One impact of a neutral 5 eV Cl atom on bare Ru(0001) (incident along the normal, aimed at a point 0.1 Å from the highest Ru atom, on a line that passes 0.10 Å from Ru at the top and 1.48 Å from Ru 2.0 Å below the top, slab at 0 K, at the moment of the greatest force on the projectile) was studied in r2SCAN+rVV10 on r2SCAN geometries (remark: not checked against measurements; one trajectory, not a mean), where its potential energy (relative to the slab at rest and the projectile far away) equals 2.95 eV.
A Zn atom (bonded to 4 O; 3.48 Å from the defect) at an O vacancy holding one H (charge +1; as H on metal; the missing O was bonded to 4 Zn; nearest metals Zn at 1.9 Å, Zn at 1.9 Å, Zn at 2.4 Å, Zn at 3.1 Å and Zn at 3.2 Å) in a-In-Zn-O (cation ratio In:Zn = 1:2) was studied in r²SCAN (remark: such values missed their lab check; a learned potential made the glass), where its quadrupole coupling C_Q of ⁶⁷Zn equals -15.2 MHz and its field-gradient asymmetry η equals 0.73.
an extra Na atom in amorphous Ru70Ta30 (relaxed from the largest voids, mean over sites) was studied in RPBE on r2SCAN geometries (remark: the same calculation in r2SCAN missed its lab check; a learned potential made the glass; some hops end in hardly any well; a lower path may be missing; single hops understate the barrier to diffusion), where its barrier of the easiest single hop equals 1.66 eV.
the CH₂CO* fragmentation step giving CH₂* + CO* on a RuAl(110) slab with an Al/Ru mixed termination was studied in rev-vdW-DF2 (remark: not checked against measurements), where its reaction energy (each species adsorbed separately) equals -0.60 eV.
The reaction Br* + H* → HBr(g) (recombinative desorption) at facing atoms of two dimer rows (Ge-Br and Ge-H) on 2×1-reconstructed Ge(001), otherwise H-terminated (2.56 nm² slab cell) was studied in transition-state theory on rev-vdW-DF2//r2SCAN+rVV10 (remark: r2SCAN+rVV10 missed its lab check on barriers; a spin crossing wasn't calculated; the products lie above the transition state), where its log10 of the rate constant of crossing the barrier in s⁻¹ (300 °C) equals -4.7, its log10 of the rate constant of crossing the barrier in s⁻¹ (400 °C) equals -2.0 and its log10 of the rate constant of crossing the barrier in s⁻¹ (500 °C) equals 0.0.
Within r2SCAN+rVV10, a bilayer of H-WSeTe (Se-W-Te from the bottom) on H-WSeTe (Te-W-Se from the bottom) in AbA AcA stacking (stacking written from the bottom layer up, anion sites capitalized) (remark: not checked against measurements) is found to have an energy relative to AbA BaB stacking of 79.16 meV per unit cell and an interlayer spacing between the facing atomic planes of 3.825 Å.
Within HSE, an N dangling bond (two Si back-bonds) carrying added H in the interface region of Si₃N₄ on polar GaN (interface 2, GaN (0001̄) (N face)/amorphous Si₃N₄, d = 2.5 Å into the Si₃N₄) (remark: one site in one model; a lower structure may be missing; not checked against measurements) is found to have a binding energy (positive if bound) relative to a free H atom (Fermi level at mid-gap of GaN) of 3.89 eV and a binding energy (positive if bound) relative to a free H atom (Fermi level at the CBM of GaN) of 2.92 eV.
Within r2SCAN with HSE06 band edges, the Nb_Sc defect in ordered Sc₀.₁₂₅Al₀.₈₇₅N (Cm, monoclinic) (ordered alloy, under the most favorable growth conditions for the defect, Δμ_Nb = -0.39 eV and Δμ_Sc = -1.62 eV relative to the elemental phases) (remark: the host itself is unstable; the chemical potentials are unsure; not checked against measurements) is found to have a formation energy with Fermi level at valence band top (charge +2) of -4.36 eV, a formation energy with Fermi level at valence band top (charge +1) of -1.18 eV, a formation energy with Fermi level at valence band top (charge 0) of 2.71 eV, a formation energy with Fermi level at valence band top (charge -1) of 7.86 eV, a formation energy with Fermi level at valence band top (charge -2) of 13.44 eV and a formation energy with Fermi level in mid gap of 0.98 eV.
Within r²SCAN, (111) cleavage with Ge replacing Si atoms at the fracture plane in silicon (Fd3̄m, cubic) (3.9 Ge atoms/nm² (1 per 2 primitive surface cells), charge-neutral supercell, cleaved between atomic layers 2.36 Å apart) is found to have a traction (at a rigid opening of 2.2 Å) of 2.59 GPa.
A Ga atom (bonded to 4 O; 3.90 Å from the defect) at interstitial H (charge -1; as a hydroxyl; nearest metals Ga at 2.3 Å, Ga at 2.5 Å, Ga at 2.5 Å, Zn at 3.0 Å and Zn at 3.5 Å) in a-Ga-Zn-O (cation ratio Ga:Zn = 1:2) was studied in HSE06 on r2SCAN geometries (remark: such values missed their lab check; a learned potential made the glass; metals trap two of the electrons, and in HSE06 such forms are almost never as stable as charge +1), where its quadrupole coupling C_Q of ⁷¹Ga equals 11.8 MHz.
V_Al–S_N in wurtzite aluminum nitride (P6₃mc, hexagonal) (charge +1, spin 3/2, about Cs symmetry, nucleus: Al with 4 N at 1.88 to 1.89 Å, 1.88 Å from the atom with the most spin, mean of 2 alike, the lower in isotropic coupling's size of 2 such) was studied in PBEsol on HSE06 geometries (remark: the ground state is unsure), where its quadrupole coupling eQVzz/h of ²⁷Al equals 3.87 MHz and its net spin on the atom (in its Voronoi cell) equals 0.003 electrons.
Within r²SCAN, S bound to the N vacancy in molybdenum mononitride (Pnma, orthorhombic) (S coordination: 6 Mo + 6 N) is found to have a vibrational energy ħω of S in the fixed host (lowest of three modes) of 51 meV, a vibrational energy ħω of S in the fixed host (middle of three modes) of 57 meV and a vibrational energy ħω of S in the fixed host (highest of three modes) of 58 meV.
The recoil ejection of CuI from the surface of initially adsorbate-free Cu(111) slab with I added at an areal density of 6.1 nm⁻² (recoil of 5.973 eV along the outward normal given to the entire CuI group with the ligands it shares with neighbours, 9 Cu–Cu and 2 I–Cu surface bonds, Cu 2.22 Å beneath the top atom, cell area 0.66 nm², 0 K, one trajectory) was studied in r2SCAN molecular dynamics, where its gain in potential energy (at 187.26 fs) equals 3.62 eV, its gain in potential energy (at 229.11 fs) equals 3.82 eV, its gain in potential energy (at 264.98 fs) equals 3.94 eV, its gain in potential energy (at 312.81 fs) equals 4.03 eV, its gain in potential energy (at 366.62 fs) equals 4.30 eV and its gain in potential energy (at 438.37 fs) equals 4.72 eV.
Within r2SCAN+rVV10 with PBEsol's Born charges and ε∞, an anatase TiO₂ supercell of 16 formula units with 1 Ti replaced by Nd and 1 H added interstitially (lowest-energy arrangement found, stress-free relaxation, space group Pm, anatase axes a ≤ b, mechanically clamped single domain at 0 K) (remark: this method missed its lab check) is found to have a mean static permittivity of 40.8, a static permittivity along a of 45.0, a static permittivity along b of 51.6 and a static permittivity along c of 25.7.
The Br_O defect in beta-gallium oxide (charge +2, spin 1/2, on the O site with 3 Ga at a mean 1.91 Å, about C1 symmetry, nucleus: Ga with 5 O at 1.90 to 2.05 Å and 1 Br at 2.64 Å, 4.91 Å from the atom with the most spin) was studied in r2SCAN on HSE06 geometries (remark: this charge is never the stable one), where its quadrupole coupling eQVzz/h of ⁶⁹Ga equals 16.0 MHz and its net spin on the atom (in its Voronoi cell) equals 0.012 electrons.
Within r²SCAN, an O atom (bonded to 4 In; 3.55 Å from the defect) at an O vacancy holding two H (charge +2; as one H on metal and a hydroxyl; the missing O was bonded to 1 In, 1 Ga and 1 Zn; nearest metals Zn at 1.9 Å, Ga at 1.9 Å, In at 2.3 Å, Ga at 3.3 Å and In at 3.7 Å) in amorphous In-Ga-Zn-O (In:Ga:Zn = 3:2:1) (remark: not checked against measurements; a learned potential made the glass; without the cell's charged background, about 0.2 eV higher per unit of positive charge; with the core hole its sign may differ) is found to have an initial-state O 1s binding-energy shift (relative to its element's mean in the defect-free film) of -0.64 eV and an initial-state O 1s binding-energy shift (relative to the same atom without the defect) of -0.04 eV.